compound, space group, system, method, result
danburite (CaSi₂B₂O₈), -, interstitial Li, "the study of a defect (r2SCAN, against HSE06's band edges)", "E_form (mid-gap Fermi level, growth conditions favoring the defect) 0.43 eV; interstitial E_f at E_F = E_g/2 (elemental chemical potential) -1.03 eV"
cubic iron germanide, -, -, DFT (r2SCAN), average vacancy-set energy 0.69 eV
Nb₈Sr₁₆PO₂₄N₇, P2/m, -, DFT (r2SCAN), average volume per atom 15.3 Å^3/atom
LaB₂C, R3̄m, -, DFT (r2SCAN), surface energy of the easiest face's energetically favored termination at the upper limit of the C chemical potential 0.57 J/m²; work function of the most stable termination of the lowest-energy surface in the C-rich limit 3.28 eV
(111) Al₈Fe₄Tb surface, I4/mmm, -, DFT (r2SCAN), surface energy per unit area 1.79 J/m²
BiCa₂Na₃O₆, Fddd, -, DFT (r2SCAN), magnetization M 0.00 μ_B/atom
Ni₂ScGe₃, I4/mmm, start: r²SCAN, G₀W₀@r2SCAN, quasiparticle residue Z_F at the Fermi surface in G₀W₀ starting from r2SCAN 0.67; G0W0/r2SCAN relative band narrowing at E_F 3 %; G0W0 occupied bandwidth (r2SCAN starting point) 14.03 eV
ScAsTe, Pnma, -, r2SCAN+D4, modulus of elasticity in shear 50 GPa; Young modulus 123 GPa
Nb₃N₂, C2/m, -, DFT (r2SCAN), mass density 8.21 g/cm^3; decomposition energy (negative if stable) 148 meV/atom; atomisation energy per atom 6.79 eV atom⁻¹; N(E_F) 0.48 per eV per atom
HfRhSi, Pnma, dilute Yb solute, DFT (r2SCAN), enthalpy of solution of Yb substituting for Hf -0.86 eV; solution energy of Yb on the Hf site at saturation 0.48 eV; volume change per Yb atom substituting for Hf 4.6 Å³
CNSF5, Pnma, -, DD-r2SCANH, calculated energy gap 11.19 eV
BiRh₃H, Pm3̄m, -, DFT (r2SCAN), magnetization M 0.00 μ_B/atom